DFT results

The removal of one surface atom as PBr3(g) on initially clean InP(110) with 8.2 adsorbed HBr molecules per nm² (1.47 nm² slab cell) was studied in rev-vdW-DF2//r2SCAN+rVV10 (remark: not checked against measurements; a rebuilt layer, which a real surface needn't reach; an upper bound), where its energy of removal at the most favourable site found, using surface ligands where any are needed equals 4.58 eV.

Within ωB97M-V/SMD//B3LYP-D4 with no outer waters, aqueous [Ag(C3H3O4)(H2O)2] (distorted T-shaped, singlet, ligand bound by 1 carboxyl O, protonated at carboxyl O; ligand, in any protonation state: malonate) is found to have a HOMO energy of -9.645 eV, a lowest virtual orbital energy ε_L (possibly a diffuse state) of 0.403 eV, a Gibbs energy of solvation in a continuum solvent of -134.8 kJ/mol and a molecular dipole moment of 17.22 D.

adsorbed SiH₂OH splitting into adsorbed SiH₂ and OH on tetragonal MoSi₂(110) with Mo/Si termination was studied in RPBE//rev-vdW-DF2, where its activation barrier relative to the adsorbed reactant equals 0.81 eV.

Within PBEsol ΔSCF on r2SCAN+rVV10 geometries, a Cl atom (bonded to Nb, and to Hf of the surface; Cl-Nb 2.58 Å, Cl-surface Hf 2.81 Å) of intact adsorbed NbCl5 on hydroxyl-covered monoclinic HfO₂(-111) with OH densities of 2.3 nm⁻² (terminal) and 2.3 nm⁻² (bridging) (adsorbed at an areal density of 0.76/nm²) (remark: not checked against measurements; a bond of the surface opens) is found to have a Cl 2p3/2 binding energy shift with respect to the mean Cl bonded to Nb in the free NbCl₅ molecule (5 atoms) of -2.17 eV.

The reaction Si-O + HBr → Si-Br + H-O of one molecule with one Si-O bond in bond-switch-generated a-SiO₂ of normal density (at the bond giving the lowest saddle point located) was studied in rev-vdW-DF2 on r2SCAN+rVV10 geometries (remark: barely checked against measurements; the glass is a bond-switching model; probably about 0.2 eV too low, to judge by coupled cluster on molecules; the attacked bond doesn't fully break), where its reaction barrier measured from the molecule's most stable state beside the bond equals 0.39 eV.

Be:HfO₂ in the non-polar Pbcn phase, with Be on 3.12% of cation sites and compensating V_O on 1.56% of O sites (Hf₃₁BeO₆₃ SQS supercell, one configuration, matched to the polar phase's (001) plane at 0% biaxial strain, own lowest-energy orientation) was studied in r2SCAN+rVV10, where its mean net Bader charge of Be equals 1.76 e, its mean net Bader charge of Hf equals 2.74 e and its mean net Bader charge of O equals -1.38 e.

the reaction 1/2 [Cu(iPr-amd)]2(g) + [Al(CH3)2Cl]2(g) → Cu(s) + Al(iPr-amd)Cl2(g) + Al(CH3)3(g) + CH3(g) (iPr-amd: N,N'-diisopropylacetamidinate) was studied in optB88-vdW//rev-vdW-DF2 (remark: this method missed its lab check, putting depositions too far uphill), where its reaction energy (electronic) equals 1.12 eV, its reaction free energy at 200 °C with each gas at 1 bar equals -0.22 eV, its reaction free energy at 300 °C with each gas at 1 bar equals -0.48 eV and its reaction free energy at 400 °C with each gas at 1 bar equals -0.72 eV.

the gas-phase abstraction MoH2(EtCp)2 + NH2 → MoH(EtCp)2 + NH3 was studied in ωB97X-D3(BJ), where its doublet TS entropy relative to isolated reactants (T = 298 K, p = 1 bar) equals -137.2 J/(mol K) and its ZPE(TS) − ΣZPE(isolated reactants) for the doublet path equals 5.6 kJ/mol.